DFT-r2SCAN predicts that a (01-12) slab of barium lanthanum iridium oxide Ba3LaIrO6 [R-3c] (a half layer of BaLa termination above O) (remark: The ionisation energy lies outside the usual range, so it may be wrong) has a surface relaxation Δz of the outer Ba atoms (relative to the slab center, outward positive) of -0.13 Å and a surface relaxation Δz of the outer La atoms (relative to the slab center, outward positive) of -0.04 Å. r2SCAN+rVV10 predicts that the (001) surface of orthorhombic PdSe2 [Pbca] (ending in Se over Pd) has a surface relaxation Δz of the outer Se atoms (relative to the slab center, outward positive) of 0.00 Å. DD-RSH-CAM gives a native tantalum interstitial in magnesium tantalum oxide MgTa2O6 [Pbcn] a trap level E_t − E_v (−1/−2) of 6.04 eV, a trap depth E_c − E_t (−1/−2) of 1.10 eV, a trap level E_t − E_v (−2/−3) of 6.14 eV and a trap depth E_c − E_t (−2/−3) of 1.00 eV. DFT-r2SCAN predicts that the (111) surface of C [Fd-3m] (ending in C over C) has a direction-averaged surface stress (tensile positive) of 0.7 N/m.